## methylated a-SiO2 slab modeling SiOCH, bearing 2.8 Si-CH3 groups and 1.4 OH groups per nm², full inhibitor layer of phenol (bound by phenol → C6H5O* + H*, opening a bond of the surface), in-plane cell area 1.45 nm², areal density of 3.4 molecules/nm²
r2SCAN+rVV10 results
remark: this method missed its lab check on layers' densities and losses; one patch of a glass that a learned potential made; the slab may have a lower form; this layer may not form
mean energy of reaction per molecule: -0.80 eV

## amorphous Al2O3 with 7.2 OH/nm², full inhibitor layer of butylphosphonic acid (bound by BuPO3H2 + OH* → PC4H10O3* + H2O), in-plane cell area 1.11 nm², areal density of 5.4 molecules/nm²
rev-vdW-DF2//r2SCAN+rVV10 results
remark: r2SCAN+rVV10 missed its lab check on layers' densities and losses; one patch of a glass that a learned potential made; the slab has a lower form
mean energy of reaction per molecule: -1.05 eV
adsorption reaction energy of the weakest-bound molecule in the layer (negative = exothermic): -0.95 eV